formula, space group, method, shear modulus [GPa], Young's modulus E [GPa]
monoclinic Sr19CuIn12, Pm, r²SCAN, 10, 26
triclinic YAlI2Br4, P-1, r2SCAN+D4, 4, 10
tetragonal Ba4Nb6O13, I4mm, r²SCAN, 88, 224
rhombohedral RbFe(CO3)2, R3, r2SCAN+U+rVV10, 22, 57
rhombohedral Ga2GeSiSe2, R3m, r2SCAN+rVV10, 24, 61
IrSbI, P-3m1, r2SCAN+rVV10, 23, 59
tetragonal Sc2MoO6, P42/mnm, r²SCAN, 89, 233
anti-K2NiF4-type Ca4Sb2O, -, r2SCAN+rVV10, 38, 93
tetragonal AgAl5S8, P-42m, r2SCAN+rVV10, 22, 56
orthorhombic BaSrTh2Sc4Pt2Ge2N2, Pmma, r²SCAN, 38, 93
orthorhombic MgAu2HfO4, Pbcn, r²SCAN, 42, 114
orthorhombic K2MgSe2, Ibam, r2SCAN+rVV10, 10, 27